Calculated properties

When Pnma La2TiO5(001) on Pm-3m SrTiO3(110) is calculated with r2SCAN+rVV10, the work of separation W$_{sep}$ is 1.60 J m⁻², the shortest interatomic distance across the interface is 1.92 Å and the interface dipole Δ is -1.52 eV.